formula	system	method	remark	atoms-in-molecules (AIM) charge of the reacting Si atom at the transition state [e]	atoms-in-molecules (AIM) charge of the reacting H atom at the transition state [e]	atoms-in-molecules (AIM) charge of the reacting Hf atom at the transition state [e]	atoms-in-molecules (AIM) charge of the reacting O atom at the transition state [e]
4H-SiC(0001) with 1 ML of H (one atop each surface Si)	reaction Si-H* + Hf(OtBu)4 → Si-OtBu* + HfH(OtBu)3 (Hf(OtBu)4 = tetrakis(tert-butoxo)hafnium), 1.56 nm² cell	r2SCAN+rVV10	on the hexagonally stacked one of this polytype's two terraces	2.81	-0.69	2.61	-1.23